Computed values

DFT-HSE06 gives monoclinic Be<sub>2</sub>ICl<sub>3</sub> in Cm a calculated smallest direct band-gap energy E<sub>g</sub>,dir of 6.52 eV, a calculated band-gap energy (incl. SOC) of 6.35 eV and a calculated SOC-corrected minimum direct gap of 6.37 eV. r2SCAN+U+rVV10 gives monoclinic PbMn<sub>2</sub>Br<sub>6</sub> in C2/m a calculated smallest direct band-gap energy E<sub>g</sub>,dir of 3.52 eV and a calculated band-gap energy (incl. SOC) of 2.86 eV. DFT-HSE06 predicts that cubic Al<sub>4</sub>Sb<sub>3</sub>As in P-43m has a calculated smallest direct band-gap energy E<sub>g</sub>,dir of 1.57 eV, a calculated band-gap energy (incl. SOC) of 1.22 eV and a calculated SOC-corrected minimum direct gap of 1.37 eV. DFT-HSE06 predicts that CsPuMo2O8 in P-3m1 has a calculated smallest direct band-gap energy E<sub>g</sub>,dir of 2.55 eV. DFT-HSE06 predicts that Sr4BiAsI2 in P2/m has a calculated smallest direct band-gap energy E<sub>g</sub>,dir of 1.51 eV, a calculated band-gap energy (incl. SOC) of 1.17 eV and a calculated SOC-corrected minimum direct gap of 1.17 eV. DFT-HSE06 gives FeAl2TeO8 in Cmmm a calculated smallest direct band-gap energy E<sub>g</sub>,dir of 2.99 eV and a calculated band-gap energy (incl. SOC) of 2.94 eV. DFT-HSE06 gives AcYO2S in P4mm a calculated smallest direct band-gap energy E<sub>g</sub>,dir of 4.57 eV, a calculated band-gap energy (incl. SOC) of 4.29 eV and a calculated SOC-corrected minimum direct gap of 4.42 eV. DFT-HSE06 gives monoclinic Pt<sub>2</sub>SnS<sub>6</sub> in C2/m a calculated smallest direct band-gap energy E<sub>g</sub>,dir of 2.26 eV, a calculated band-gap energy (incl. SOC) of 1.96 eV and a calculated SOC-corrected minimum direct gap of 2.27 eV. DFT-HSE06 predicts that orthorhombic Sr<sub>2</sub>CuF<sub>6</sub> in Pba2 has a calculated smallest direct band-gap energy E<sub>g</sub>,dir of 4.55 eV. DFT-HSE06 gives Na2CaMnF6 in R3 a calculated smallest direct band-gap energy E<sub>g</sub>,dir of 5.29 eV. r2SCAN+U gives trigonal Cs<sub>3</sub>SrNi<sub>2</sub>F<sub>9</sub> in P-3m1 a calculated smallest direct band-gap energy E<sub>g</sub>,dir of 5.33 eV. DFT-HSE06 gives triclinic C<sub>22</sub>H<sub>16</sub>Cd<sub>3</sub>N<sub>30</sub>S<sub>6</sub> in P-1 a calculated smallest direct band-gap energy E<sub>g</sub>,dir of 4.56 eV and a calculated band-gap energy (incl. SOC) of 4.56 eV.